[r²SCAN] Fe2Si5 (space group P4/mmm, tetragonal), (001) plane strained biaxially by +3%: DOS within ~0.4 eV of E_F = 0.417 states/eV per atom
[GGA-PBEsol] Re8Ti3Zr (space group P3m1, trigonal), +2.25% [11-20]/[1-100] shear strain: DOS within ~0.4 eV of E_F = 1.053 states/eV per atom, elastic strain energy = 1.649 meV per atom, shearing stress = 1.424 GPa